Calculated properties

Q: What does vdW-DF3-opt2 give for Co on the Ir site in Zr3Ir (C2) (1 out of 8)?
A: The DOS within ~0.4 eV of E_F is 1.185 states/eV per atom.

Task: estimate the optB86b-vdW result for a neutral Ge vacancy in Hf2GeAs3 (P-4m2) (24-atom cell, from the pure elements) (remark: doubtful: it includes the strain energy of another functional's geometry).
Answer: energy of formation 0.3 eV

Task: estimate the MS1 result for a (100)-oriented ordered Ga0.5Al0.5Sb surface (Pmn2_1) (d_slab = 4.3 Å) (remark: doubtful: it includes the strain energy of another functional's geometry).
Answer: surface energy γ 0.5 J/m2

Q: What does MACE-MPA-0 (machine-learned potential) give for In3Ga3AsP5 (Pm)?
A: The average volume per atom is 25 Å3/atom.

Q: What does HSEsol give for a sheet of GeSbSe (C2/m) (1-layer slab)?
A: The calculated direct gap E_g,dir is 1.420 eV.

Q: What does HSE06 give for Rb2SnZn2Te4 (C2/m)?
A: The calculated direct gap E_g,dir is 1.421 eV.

Task: estimate the HSE06 result for neutral interstitial Cu in Lu2Te3 (lutetium sesquitelluride) (R-3) (30-atom simulation cell) (remark: doubtful).
Answer: total spin moment m_s of the cell 0.000 Bohr magnetons and largest single-site spin moment (m_max) 0.000 Bohr magnetons

Task: estimate the PBEsol+DMFT result for a (100)-oriented TiNi3Al4 surface (I4/mmm) (d_slab = 3.9 Å).
Answer: max. long-lived d moment (PM state) 0.762 Bohr magnetons, highest instantaneous on-site magnetic moment of the d electrons 1.785 Bohr magnetons and quasiparticle mass enhancement 1/Z 1.422

Task: estimate the PBEsol+DMFT result for CsCl-type CoSi (Pm-3m).
Answer: max. long-lived d moment (PM state) 0.259 Bohr magnetons and highest instantaneous on-site magnetic moment of the d electrons 1.311 Bohr magnetons

Q: What does r2SCAN give for the neutral Te vacancy (next to 4 Cd) in Cd4HgSeTe4 (Cm) (relative to the pure elements, supercell of 30 atoms)?
A: The energy of formation is 2.8 eV.

Task: estimate the SevenNet-0 (machine-learned potential) result for BaPdZn2 (Cmcm) (remark: doubtful: it relaxed to a cell whose proportions differ from the given one's by over 8%).
Answer: G_H 11.09 GPa, Young's modulus (Voigt–Reuss–Hill average) 30.62 GPa, Poisson's ratio ν_H in the Hill approximation 0.380, longitudinal wave velocity of the polycrystalline aggregate 2.990 km/s, transverse elastic wave velocity in the polycrystal 1.316 km/s and Θ_D (elastic) 152.8 K

Task: estimate the PBEsol result for Hg on the Ga site (9-fold site) in YPd6Ga4 (P-6m2) (1 out of 12).
Answer: substitution energy 2.1 eV